crystal, space group, system, functional, "ρph(77 K) from Ziman's formula (r2SCAN, with any SOC correction) [uOhm cm]"
Sc2IrAl, Fm-3m, spin-orbit: if heavy, "the Boltzmann equation for a metal (r2SCAN, scaled by Ziman's formula, with PBEsol's spin-orbit correction)", 8.86
TiP-type HfP, -, spin-orbit: if heavy, "the Boltzmann equation for a metal (r2SCAN, scaled by Ziman's formula, with PBEsol's spin-orbit correction)", 5.07
Ca2Pd2Pt2P3, I-4m2, -, "the Boltzmann equation for a metal (r2SCAN, scaled by Ziman's formula, with PBEsol's spin-orbit correction)", 8.65
NiPd2Sn4, R-3m, -, "the Boltzmann equation for a metal (r2SCAN, scaled by Ziman's formula, with PBEsol's spin-orbit correction)", 1.97
Na4Au2O, P4/nmm, spin-orbit: if heavy, "the Boltzmann equation for a metal (r2SCAN, scaled by Ziman's formula, with PBEsol's spin-orbit correction)", 2.27
CaIrSi, P4/nmm, spin-orbit: if heavy, "the Boltzmann equation for a metal (r2SCAN, scaled by Ziman's formula, with PBEsol's spin-orbit correction)", 3.61
PdPtBe4, F-43m, spin-orbit: if heavy, "the Boltzmann equation for a metal (r2SCAN, scaled by Ziman's formula, with PBEsol's spin-orbit correction)", 2.38
Zr2ReCN, P4/nmm, spin-orbit: if heavy, "the Boltzmann equation for a metal (r2SCAN, scaled by Ziman's formula, with PBEsol's spin-orbit correction)", 1.84
LaTh3C2N2, R-3m, spin-orbit: if heavy, "the Boltzmann equation for a metal (r2SCAN, scaled by Ziman's formula, with PBEsol's spin-orbit correction)", 3.71
YThAs2, I41/amd, -, "the Boltzmann equation for a metal (r2SCAN, scaled by Ziman's formula, with PBEsol's spin-orbit correction)", 2.71
CsY4BiTe4, R3m, spin-orbit: if heavy, "the Boltzmann equation for a metal (r2SCAN, scaled by Ziman's formula, with PBEsol's spin-orbit correction)", 13.54
TiNbSi2Te2, P4mm, spin-orbit: if heavy, "the Boltzmann equation for a metal (r2SCAN, scaled by Ziman's formula, with PBEsol's spin-orbit correction)", 4.31
LuBiO2, R-3m, -, "the Boltzmann equation for a metal (r2SCAN, scaled by Ziman's formula, with PBEsol's spin-orbit correction)", 12.59
LiPtTe, F-43m, spin-orbit: if heavy, "the Boltzmann equation for a metal (r2SCAN, scaled by Ziman's formula, with PBEsol's spin-orbit correction)", 4.52
ThNi2Si2, I4/mmm, spin-orbit: if heavy, "the Boltzmann equation for a metal (r2SCAN, scaled by Ziman's formula, with PBEsol's spin-orbit correction)", 2.92
MoSi2-type Hf2Cu, I4/mmm, spin-orbit: if heavy, "the Boltzmann equation for a metal (r2SCAN, scaled by Ziman's formula, with PBEsol's spin-orbit correction)", 6.91
Mg5Pd5Sb, P3m1, spin-orbit: if heavy, "the Boltzmann equation for a metal (r2SCAN, scaled by Ziman's formula, with PBEsol's spin-orbit correction)", 1.78
HfZnAl2, P4/mmm, spin-orbit: if heavy, "the Boltzmann equation for a metal (r2SCAN, scaled by Ziman's formula, with PBEsol's spin-orbit correction)", 0.80
ZrNiBi, F-43m, -, "the Boltzmann equation for a metal (r2SCAN, scaled by Ziman's formula, with PBEsol's spin-orbit correction)", 11.50
Sc3Pd7Au2, Cmmm, spin-orbit: if heavy, "the Boltzmann equation for a metal (r2SCAN, scaled by Ziman's formula, with PBEsol's spin-orbit correction)", 0.88
TaIr, Cmcm, spin-orbit: if heavy, "the Boltzmann equation for a metal (r2SCAN, scaled by Ziman's formula, with PBEsol's spin-orbit correction)", 7.62
Ta4C3, R3m, -, "the Boltzmann equation for a metal (r2SCAN, scaled by Ziman's formula, with PBEsol's spin-orbit correction)", 8.77
LuScSbTe, Pmma, spin-orbit: if heavy, "the Boltzmann equation for a metal (r2SCAN, scaled by Ziman's formula, with PBEsol's spin-orbit correction)", 4.16
LiHf3N4, Pm-3m, spin-orbit: if heavy, "the Boltzmann equation for a metal (r2SCAN, scaled by Ziman's formula, with PBEsol's spin-orbit correction)", 1.68